Simulation summary

crystal & system & theory & remark & mean on-site electrostatic potential of the top layer with respect to that of the bottom layer [mV] \\
\hline
pair of identically oriented GaS monolayers stacked as AbbA BccB & vertical pressure Pz = 4 GPa, site labels in bottom-up order, uppercase anions & rev-vdW-DF2 with spin-orbit coupling & not checked against measurements & -36.7 \\